Simulation summary

Compound & Symmetry & Case & Theory & Remark & Result \\
\hline
CaO(211) surface & Fm-3m & 15.6 Å slab cut with a step profile, in-plane cell lengths 6.78 and 8.30 Å, Ca lying 1.36 Å inward of the outermost atom & r2SCAN & - & Bader charge 1.55 e; shortest Ca-O distance 2.224 Å \\
NaCl(111) surface & Fm-3m & 16.2 Å thick slab, stepped cut, 7.92 × 7.92 Å surface cell, γ = 60°, Cl atom 1.30 Å below the topmost atom on one of the two faces & r2SCAN & may depend on the slab's thickness & Bader charge -0.88 e; shortest Cl-Na distance 2.581 Å \\
TaN & P-62m & (10-10) surface, ε-phase structure, 18.0 Å slab, with a stepped cut in a cell of 2.91 × 10.40 Å, on one of the slab's two faces, for the Ta atom 2.00 Å below the outermost atom & r2SCAN & r2SCAN probably overstates the clean faces' magnetism; may depend on the slab's thickness & Bader charge 2.12 e; shortest Ta-N distance 1.955 Å \\